Task: estimate the EAM (force field) result for trigonal Co-Pd-Ni compound CoPdNi in P3m1, trigonal (biaxial ε∥ = -1%, (11-20) plane).
Answer: atomic volume 12.4 Å^3/atom

Q: What does HSE06@PBE give for orthorhombic HgCd3S2Se2 in Pmm2, orthorhombic (lattice fixed to that of HgZn3S2Se2)?
A: The theoretical band gap is 1.49 eV.

Task: estimate the DFT-PBEsol result for tetragonal magnesium zinc oxide MgZnO2 in P4/mmm, tetragonal (biaxial ε∥ = +3%, (001) plane).
Answer: strain-induced change in total energy 13.39 meV atom⁻¹ and direction-averaged in-plane stress σip (positive for tension) 7.174 GPa

Q: What does r²SCAN+rVV10 give for cubic indium gallium antimonide In3GaSb4 in P-43m, cubic?
A: The hardness (Vickers, empirical estimate) is 3.576 GPa, the polycrystalline longitudinal sound velocity is 3.724 km/s, the shear sound speed (polycrystalline) is 2.049 km/s and the Debye temperature ΘD from the average sound velocity is 211.6 K.

Q: What does PET-MAD-S 1.6 (machine-learned potential) give for rhombohedral Ba-Au-Bi compound BaAu4Bi2 in R-3m, rhombohedral (under biaxial strain of +2% in the (0001) plane, other dimensions fixed)?
A: The strain-induced change in total energy is 7.016 meV atom⁻¹ and the direction-averaged in-plane stress σip (positive for tension) is 2.069 GPa.

Task: estimate the DFT-r2SCAN result for monoclinic hafnium zirconium tantalum oxide HfZrTa2O8 in Pm, monoclinic (uniaxial strain ∥ [100]: -1.5%).
Answer: DOS near EF (about ±0.4 eV) 0.396 states/eV per atom, strain-induced change in total energy 1.792 meV atom⁻¹ and uniaxial stress σ (positive in tension) -3.309 GPa

Task: estimate the DFT-PBEsol result for FeSi-type RuSi in P213 (+1% biaxial strain in the (001) plane).
Answer: lowest zone-centre optic mode frequency (negative when imaginary) 161.1 cm^-1

Task: estimate the rigid-ion Morse (force field) result for monoclinic tin zirconium oxide SnZr2O6 in C2, monoclinic (remark: doubtful).
Answer: B0 75 GPa

Q: What does DFT-PBE give for orthorhombic lithium copper indium sulfide LiCuInS3 in Imm2, orthorhombic?
A: The ρ_calc is 4.046 g/cm^3, the average distance from each atom to its closest neighbor is 2.391 Å, the unit-cell parameter a is 3.608 Å, the lattice parameter b is 4.503 Å, the c is 14.22 Å and the mean distance between the lithium site and the 7 closest atoms is 2.884 Å.

Q: What does MACE-MPA-0 (machine-learned potential) give for monoclinic hafnium zirconium titanium nitride Hf2ZrTi3N6 in Cm, monoclinic?
A: The formation enthalpy is -1.76 eV atom⁻¹.

Task: estimate the DFT-PBE result for a sheet of TaWS4.
Answer: DOS near EF (about ±0.2 eV) 0.412 states/eV per atom

Task: estimate the DFT-PBE result for ZnWO4 in P2/c (-1% uniaxial strain along [010]).
Answer: d_max from Zn to its first coordination shell 2.237 Å and mean strain normal to the load axis 0.286 %

Task: estimate the PET-OMat-S (machine-learned potential) result for tetragonal potassium tantalum niobium oxide K2TaNbO6 in P4/mmm, tetragonal (uniaxial strain ∥ [001]: +2.4%).
Answer: strain-induced change in total energy 7.859 meV atom⁻¹ and uniaxial stress σ (positive in tension) 7.694 GPa

Task: estimate the MACE-MPA-0 (machine-learned potential) result for MnFePd3Ni3 in P4mm.
Answer: lowest zone-centre optic mode frequency (negative when imaginary) 107.9 cm^-1

Task: estimate the DFT-PBEsol result for gamma-Nb4N3 (at 4 GPa).
Answer: DOS near EF (about ±0.2 eV) 0.394 states/eV per atom

Task: estimate the HSE06@PBE result for LaH2F in P6/mmm (-1% uniaxial strain along [11-20]).
Answer: theoretical band gap 3.20 eV